Simulation summary

adsorbed HF on Si(111):H with every surface Si site bearing one H, non-dissociative adsorption, θ = 0.87 nm⁻² / RPA@PBEsol//r2SCAN+rVV10 (remark: not checked against measurements) / E_slab+ads − E_slab − E_ads,free: -0.04 eV
H2S adsorbed on bare α-Al2O3(0001), coverage 0.73 per nm², intact / RPA+rSE@PBEsol//r2SCAN+rVV10 (remark: at best metastable, as a reacted form is lower in r2SCAN+rVV10) / E_slab+ads − E_slab − E_ads,free: -0.96 eV
GaMe3 adsorbed on bare monoclinic HfO2(-111), non-dissociative adsorption, θ = 0.76 nm⁻² / rev-vdW-DF2//r2SCAN+rVV10 (remark: not checked against measurements) / E_slab+ads − E_slab − E_ads,free: -1.21 eV
EtCOOH adsorbed on amorphous SiO2 with 4.1 F per nm², non-dissociative adsorption, θ = 0.69 nm⁻² / rev-vdW-DF2//r2SCAN+rVV10 (remark: not checked against measurements; one small patch, and a learned potential made the glass; the surface is metastable, as it has a lower form) / E_slab+ads − E_slab − E_ads,free: -0.58 eV